Within HSE06 + spin-orbit coupling, Ga$_{0.5625}$Al$_{0.4375}$As/Hg$_{0.1875}$Zn$_{0.5}$Mg$_{0.3125}$S, strained to GaAs (110) is found to have a hole barrier from the first layer into the second of 1.309 eV, a calculated first layer's gap of 1.921 eV and a calculated second layer's gap of 2.602 eV.

β-Ga2O3/β-Al0.5In0.5GaO3 on β-Al0.5In0.5GaO3(001) was studied in a dielectric-dependent hybrid + spin-orbit coupling (remark: this method failed a lab check: barrier for holes), where its hole barrier from the first layer into the second equals -0.122 eV.

KNb$_{0.25}$Ta$_{0.75}$O$_3$/Sr$_{0.5}$Ba$_{0.5}$GeO$_3$, strained to SrTiO$_3$ (001) was studied in a dielectric-dependent hybrid + spin-orbit coupling, where its hole barrier from the first layer into the second equals -0.550 eV, its calculated first layer's gap equals 3.551 eV and its calculated second layer's gap equals 1.416 eV.

Within HSE06 + spin-orbit coupling, Al0.5Ga0.5N/Al0.3125Ga0.6875N on GaN(0001) (remark: this method failed a lab check: barrier for holes) is found to have a hole barrier from the first layer into the second of -0.099 eV.

Within a dielectric-dependent hybrid + spin-orbit coupling, β-AlGaO$_3$/β-Ga$_2$O$_3$, strained to β-Ga$_2$O$_3$ (010) (remark: this method failed a lab check: barrier for holes) is found to have a hole barrier from the first layer into the second of -0.017 eV.

Within a dielectric-dependent hybrid + spin-orbit coupling, BaZr0.5Sn0.5O3/LaYO3 on LaInO3(001) is found to have a hole barrier from the first layer into the second of -0.607 eV, a calculated first layer's gap of 6.595 eV and a calculated second layer's gap of 6.848 eV.

Within a dielectric-dependent hybrid + spin-orbit coupling, PbHf0.75Zr0.25O3/LaY0.75Sc0.25O3, strained to LaY0.75Sc0.25O3 (001) is found to have a hole barrier from the first layer into the second of 0.706 eV, a calculated first layer's gap of 2.957 eV and a calculated second layer's gap of 6.610 eV.

Within HSE06 + spin-orbit coupling, Ge/In$_{0.0625}$Ga$_{0.9375}$As$_{0.6875}$P$_{0.3125}$, strained to Ge (110) is found to have a hole barrier from the first layer into the second of 0.677 eV, a calculated first layer's gap of 0.716 eV and a calculated second layer's gap of 1.454 eV.

Within a dielectric-dependent hybrid + spin-orbit coupling, K0.5Ag0.5Nb0.75Sb0.25O3/PbZrO3 on PrScO3(001) is found to have a hole barrier from the first layer into the second of -0.756 eV, a calculated first layer's gap of 2.929 eV and a calculated second layer's gap of 3.365 eV.

Within HSE06 + spin-orbit coupling, In0.1875Ga0.8125As0.4375Sb0.5625/ZnSe0.25Te0.75 on GaSb(110) is found to have a hole barrier from the first layer into the second of 0.684 eV, a calculated first layer's gap of 0.161 eV and a calculated second layer's gap of 1.607 eV.

LaAl0.5Sc0.5O3/SrTiO3 on LaAl0.5Sc0.5O3(001) was studied in a dielectric-dependent hybrid + spin-orbit coupling, where its hole barrier from the first layer into the second equals -0.360 eV, its calculated first layer's gap equals 6.399 eV and its calculated second layer's gap equals 3.439 eV.

Within a dielectric-dependent hybrid + spin-orbit coupling, β-Ga$_2$O$_3$/β-Al$_{1.25}$In$_{0.5}$Ga$_{0.25}$O$_3$, strained to β-Ga$_2$O$_3$ (001) (remark: this method failed a lab check: barrier for holes) is found to have a hole barrier from the first layer into the second of 0.145 eV.